First-principles data

Hf3Zr2Nb2N7 in R3m | SG4 | density of states N(E) averaged over approximately EF ± 0.4 eV 0.340 states/eV per atom
MgPd14In in P4/mmm, neutral antisite indium on the palladium sublattice (InPd) (site 4 of 5), calculated in a cell of 32 atoms | HISS | density of states N(E) averaged over approximately EF ± 0.4 eV 0.587 states/eV per atom
Hf2TiRh2NiAl3 in Amm2 | GGA-PBEsol | density of states N(E) averaged over approximately EF ± 0.4 eV 0.528 states/eV per atom
Ca2Cu3O5 in Cmmm, substitutional yttrium impurity at the calcium site (YCa), 1 out of 8 | r2SCAN+D3(BJ) | density of states N(E) averaged over approximately EF ± 0.4 eV 0.238 states/eV per atom
HfCrAl4 in Pmma | r2SCAN+rVV10 | density of states N(E) averaged over approximately EF ± 0.4 eV 0.426 states/eV per atom | spin polarisation near the Fermi level -28.79 % | largest local magnetic moment (spin contribution) 1.846 μB
Ca2Ni3CuGa4 in P-4m2, neutral antisite copper on the nickel sublattice (CuNi) (5-fold site), calculated in a cell of 30 atoms | HSE | density of states N(E) averaged over approximately EF ± 0.4 eV 0.410 states/eV per atom
Ti4NbN4 in I4/m, neutral Nb vacancy, 36-atom cell | HSE12 | density of states N(E) averaged over approximately EF ± 0.4 eV 0.264 states/eV per atom
TiWMo2Si8 in P4/mmm, neutral titanium-site vacancy (VTi), calculated in a cell of 48 atoms | HSE | density of states N(E) averaged over approximately EF ± 0.4 eV 0.159 states/eV per atom
MgTi3C in Pm-3m | OFR2 | density of states N(E) averaged over approximately EF ± 0.4 eV 0.622 states/eV per atom
BaSnZnSb2 in Cc | HSE | density of states N(E) averaged over approximately EF ± 0.4 eV 0.091 states/eV per atom
Y5Si3 in P63/mcm, Cd substituting for Si, 16.7% Cd | HSE | density of states N(E) averaged over approximately EF ± 0.4 eV 0.544 states/eV per atom
Ca2Mg3Pd in R-3m | GGA-PBEsol | density of states N(E) averaged over approximately EF ± 0.4 eV 0.629 states/eV per atom
Mg4Pt5Cu in P4/mmm | r²SCAN (remark: doubtful) | density of states N(E) averaged over approximately EF ± 0.4 eV 0.254 states/eV per atom
NbCo4Au in F-43m, neutral Au-on-Nb antisite, 24-atom cell | r²SCAN | density of states N(E) averaged over approximately EF ± 0.4 eV 0.873 states/eV per atom | spin polarisation near the Fermi level -53.41 % | net magnetic moment of the simulation cell (spin only) 26.22 μB | largest local magnetic moment (spin contribution) 1.887 μB
PdSnF6 in P-31c, substitutional bismuth impurity at the palladium site (BiPd), Bi doping level: 16.7% | GGA-PBEsol (remark: doubtful: the average over energy may be far from the value at the Fermi level itself, and can even change the other way) | density of states N(E) averaged over approximately EF ± 0.4 eV 0.496 states/eV per atom
trigonal BaSi2 in P-3m1, substitutional scandium impurity at the barium site (ScBa), Sc doping level: 25% | N12 | density of states N(E) averaged over approximately EF ± 0.4 eV 0.405 states/eV per atom
TiMo2AlC2 in P63/mmc | SOGGA | density of states N(E) averaged over approximately EF ± 0.4 eV 0.442 states/eV per atom
In2GaV3C3Ge3, freestanding sheet | r²SCAN | density of states N(E) averaged over approximately EF ± 0.4 eV 0.484 states/eV per atom
Ti2VCN2 in I4/mmm | HLE17 | density of states N(E) averaged over approximately EF ± 0.4 eV 0.492 states/eV per atom
Cu3AlTe4 in P-43m, substitutional gallium impurity at the aluminum site (GaAl), 1 out of 4 | r2SCAN-L | density of states N(E) averaged over approximately EF ± 0.4 eV 0.524 states/eV per atom
Sc4PSe2S in P2/m | TASK | density of states N(E) averaged over approximately EF ± 0.4 eV 0.429 states/eV per atom
Ta2NbRh2Co7 in P4mm, neutral Nb vacancy, 48-atom cell | GGA-PBEsol | density of states N(E) averaged over approximately EF ± 0.4 eV 1.204 states/eV per atom
Mo3VS4Te4 in Imm2, neutral molybdenum-site vacancy (v_{Mo}) (4-fold site), calculated in a cell of 24 atoms | HSE | density of states N(E) averaged over approximately EF ± 0.4 eV 0.165 states/eV per atom
Ti4Mo3Al9 in P4/mmm | HSE | density of states N(E) averaged over approximately EF ± 0.4 eV 0.444 states/eV per atom